Simulation summary

Calculations on Tb₄P₃ [R3̄m, no. 166] with r²SCAN+D4 yield a degree of elongation of the equilibrium particle shape of 1, a particle flatness (Wulff model) of 1.17, an average surface energy of the equilibrium crystal shape of 0.96 J m-2 and a formation energy E_f of 5 nm NPs of -1.378 eV/atom.
Calculations on AlTi₈Nb₈Sb₇O₄₈ [P1, no. 1] with r²SCANh yield a formation energy of -2.69 eV/atom.